Computed values

## magnesium cadmium zinc selenide (Mg3CdZn2Se6) (No. 156)
revPBE results
remark: doubtful: it includes the strain energy of another functional's geometry
enthalpy of formation: -0.9 eV per atom

## YInGa2O6 (R3)
PBEsol results
electron band mass: 0.26 m_0

## MgTiO3 (I4/mcm), on the lattice of MgHfO3
rVV10 results
calculated bandgap: 1.8 eV
expt.: unstrained MgTiO3 (R-3): band gap = 3.7 eV (298 K)

## Ge2FeVO6 (C2/c)
r²SCAN results
net magnetic moment μ: 0.0 μ_B/atom

## mercury zinc selenide (HgZnSe2) (No. 156)
PET-MAD-S 1.6 (machine-learned potential) results
cell volume per atom: 26 Å3/atom

## scandium indium aluminum oxide (Sc2InAlO6) (No. 146)
LAK results
remark: doubtful: it includes the strain energy of another functional's geometry
enthalpy of formation: -3.2 eV per atom

## Sc2GeSnO7 (No. 8)
vdW-DF-cx results
cell volume per atom: 13 Å3/atom

## cubic Co3O4, sheared by +1.8% between the [001] and [110] axes
PBE results
average nearest-neighbor distance ⟨dNN⟩: 1.927 Å
minimum distance from Co to its nearest neighbors: 1.924 Å
maximum first-shell bond length around cobalt: 1.936 Å

## Th-Fe compound ThFe2 (No. 227), opposite spins on successive (001) layers
r²SCAN results
net magnetic moment μ: 0.0 μ_B/atom

## yttrium scandium nitride (YSc2N3) (No. 11)
PBE results
cell volume per atom: 13 Å3/atom

## titanium niobium nitride (Ti2NbN3) (No. 139)
LAK results
density of states within about 0.2 eV of the Fermi energy: 0.440 states/eV per atom

## Ba2TiTaO6 (P4/mmm), -1% biaxial strain in the (001) plane
PBE+rVV10L results
cell volume per atom: 13 Å3/atom

## titanium osmium phosphide (TiOsP) (No. 189), -3% biaxial strain in (10-10), no Poisson relaxation
vdW-DF2 results
calculated bandgap: 0.0 eV
expt.: unstrained TiOsP (C22 (Fe2P type), P-62m): band gap = 0 eV (a metal, no gap)

## SnNb2CGe2 (No. 119)
AM05 results
remark: doubtful
density of states within about 0.2 eV of the Fermi energy: 0.469 states/eV per atom

## Mn3Ni (Pm-3m)
r²SCAN results
remark: not the ground state
density of states within about 0.2 eV of the Fermi energy: 1.142 states/eV per atom
spin polarization P close to the Fermi level: 3.65 %
largest local magnetic moment (spin contribution): 2.675 μB

## Cd2HgZn3Te6 (P3m1), P3m1 order with 10% unlike pairs
HSE06@PBE results
calculated bandgap: 1.0 eV